Task: estimate the GGA-PBEsol result for Cr₂Ru₅Rh₅ [#115].
Answer: density of states within about 0.4 eV of the Fermi level 1.145 states/eV per atom and energy relative to the Pmmm order -1.397 meV/atom

Q: What does r2SCAN+rVV10 give for Ni11Si5 [Pm-3m]?
A: The density of states within about 0.4 eV of the Fermi level is 0.556 states/eV per atom.

Q: What does r2SCAN+SOC give for CoNiAgSb₄ [#12]?
A: The density of states within about 0.4 eV of the Fermi level is 0.511 states/eV per atom.

Task: estimate the r²SCAN result for LaIn₂O₄ [#63].
Answer: density of states within about 0.4 eV of the Fermi level 0.233 states/eV per atom, shear modulus (Hill average) 45.67 GPa, Young's modulus (Hill average) 123.3 GPa, Poisson's ratio (Hill average) 0.350, longitudinal speed of sound in a polycrystal 5.256 km/s and transverse speed of sound in a polycrystal 2.526 km/s

Q: What does PBEsol+D3(BJ) give for bismuth monosulfide [#12] (at 3 GPa)?
A: The density of states within about 0.4 eV of the Fermi level is 0.367 states/eV per atom.

Q: What does mBEEF give for vanadium disulfide [#194] (on the lattice of NbS2)?
A: The density of states within about 0.4 eV of the Fermi level is 0.378 states/eV per atom, the spin polarisation near the Fermi level is 89.53 % and the largest spin moment on one atom is 1.312 μB.

Q: What does HSE give for Fe₂Ga₂O₅ [#164] (spins ferromagnetic)?
A: The density of states within about 0.4 eV of the Fermi level is 0.135 states/eV per atom, the spin polarisation near the Fermi level is -88.17 % and the largest spin moment on one atom is 3.646 μB.

Q: What does HSE12s give for InGa₆N₄As₃ [#160]?
A: The density of states within about 0.4 eV of the Fermi level is 0.070 states/eV per atom.

Task: estimate the r2SCAN+rVV10 result for Ni₁₂AlP₃ [#123] (at 3 GPa).
Answer: density of states within about 0.4 eV of the Fermi level 0.712 states/eV per atom

Task: estimate the MS-B86bl result for TiSeS [P-4m2].
Answer: density of states within about 0.4 eV of the Fermi level 0.201 states/eV per atom

Q: What does optB88-vdW give for V₂RuIrRh₈ [#12]?
A: The density of states within about 0.4 eV of the Fermi level is 0.944 states/eV per atom.

Task: estimate the r²SCAN result for MnCo2Al [P4/mmm].
Answer: density of states within about 0.4 eV of the Fermi level 0.651 states/eV per atom, spin polarisation near the Fermi level 36.02 % and largest spin moment on one atom 3.114 μB

Task: estimate the LDA result for Zr₂FeIr [#123] (spins up-up-down).
Answer: density of states within about 0.4 eV of the Fermi level 0.781 states/eV per atom, spin polarisation near the Fermi level 8.25 % and largest spin moment on one atom 1.177 μB

Q: What does WC give for In₂Al₆N₅As₃ [#156]?
A: The density of states within about 0.4 eV of the Fermi level is 0.157 states/eV per atom.

Task: estimate the HSE12s result for NiPdIn₂ [#47] (P4/mmm order).
Answer: density of states within about 0.4 eV of the Fermi level 0.288 states/eV per atom

Task: estimate the HSE12 result for LaMnSiN [#129] (spins ferromagnetic).
Answer: density of states within about 0.4 eV of the Fermi level 0.290 states/eV per atom, spin polarisation near the Fermi level -5.87 % and largest spin moment on one atom 3.382 μB

Q: What does HSE06+D3(BJ) give for C₆H₈N₈S₈ [#12] (at 3 GPa)?
A: The density of states within about 0.4 eV of the Fermi level is 0.100 states/eV per atom.

Task: estimate the optB88-vdW result for W₅Te₈ [#12] (+1.5% uniaxial strain along [001], other dimensions held).
Answer: density of states within about 0.4 eV of the Fermi level 0.602 states/eV per atom

Task: estimate the LDA result for HfTi₂Te₆ [#162] (P-31m order with 33% unlike pairs).
Answer: density of states within about 0.4 eV of the Fermi level 0.505 states/eV per atom

Q: What does vdW-DF give for NbRu₄Al₃ [#139]?
A: The density of states within about 0.4 eV of the Fermi level is 0.520 states/eV per atom.

Task: estimate the r2SCAN+rVV10 result for Ag₄IrNiAl₆ [#99].
Answer: density of states within about 0.4 eV of the Fermi level 0.296 states/eV per atom

Task: estimate the r²SCAN result for Sn₈GePb₇ [#81] (-2.4% biaxial strain in the (110) plane, other dimensions held).
Answer: density of states within about 0.4 eV of the Fermi level 0.146 states/eV per atom and mean in-plane stress, positive in tension -2.229 GPa

Q: What does GGA-PBEsol give for indium antimonide [#53] (-1.5% uniaxial strain along [001])?
A: The density of states within about 0.4 eV of the Fermi level is 0.502 states/eV per atom and the uniaxial stress, positive in tension is -1.237 GPa.

Q: What does LDA give for Ta₂WFe [#123] (spins ferromagnetic)?
A: The density of states within about 0.4 eV of the Fermi level is 0.758 states/eV per atom, the spin polarisation near the Fermi level is 10.54 % and the largest spin moment on one atom is 0.644 μB.